First-principles data

Compound; Case; Theory; Remark; ΔEf w.r.t. 0.5 SrTiO3 + 0.5 CaZrO3 (both perovskite) [meV per formula unit]
(111)-oriented SrTiO3/CaZrO3 perovskite superlattice; period of 1 + 1 cation planes, relaxed to zero stress; r2SCAN+rVV10; not checked against measurements; 135.2